We ran r2SCAN+rVV10 on γ-In2S3 and found that its first-neighbor distance r(In–S) is 2.51 Å.